Computed values

Calculations on orthorhombic Mg<sub>2</sub>OS in Pmmn, No. 59 with r²SCAN+rVV10 yield a theoretical band gap of 3.88 eV.
Calculations on cubic Cs<sub>2</sub>RbAsF<sub>6</sub> in Fm-3m, No. 225 with SOGGA yield a theoretical band gap of 4.37 eV.
Calculations on Ge4SF6 in R3 (at 6 GPa) with r²SCAN+D3(BJ) yield a theoretical band gap of 2.77 eV.
With HSE, we obtain for tetragonal Au<sub>3</sub>Li in P4/mmm, No. 123 (in the unit cell of Au<sub>3</sub>Zn) a theoretical band gap of 0.00 eV.
Calculations on cubic MnFe<sub>2</sub>Ga in Fm-3m, No. 225 (in the unit cell of MnFe<sub>2</sub>Si) with r²SCAN yield a theoretical band gap of 0.00 eV.
Calculations on trigonal LuCuS<sub>2</sub> in P3m1, No. 156 with DD-RSH-CAM yield a theoretical band gap of 3.02 eV.
Calculations on monoclinic GeO<sub>2</sub> in C2/c, No. 15 with DD-PBE0 yield a theoretical band gap of 7.10 eV. Measurements on GeO2 (rutile, P42/mnm) find a band gap of 4.6 eV.
Calculations on tetragonal BaMoO<sub>4</sub> with HSE yield a theoretical band gap of 5.60 eV. In the lab, BaMoO4 (I41/a) shows an optical gap of 4.5 eV (scheelite, powder, ball-milled 5 h at 500 rpm, crystallite size 24 nm, UV-Vis absorption).
With r²SCAN+D3(BJ), we obtain for monoclinic HfSnZrSe<sub>5</sub>Te in Cm, No. 8 a theoretical band gap of 0.00 eV.
Calculations on tetragonal Lu<sub>2</sub>PdAg in P4/mmm, No. 123 (uniaxial ε_[110] = +1.5%, ε<sub>⊥</sub> = 0) with WC yield a theoretical band gap of 0.00 eV.
With HSE, we obtain for Ti5Ni3 in P4/mmm (on the lattice of Ti5Ir3) a theoretical band gap of 0.00 eV.
With HSE, we obtain for monoclinic TiAl<sub>5</sub> in C2/m, No. 12 a theoretical band gap of 0.00 eV.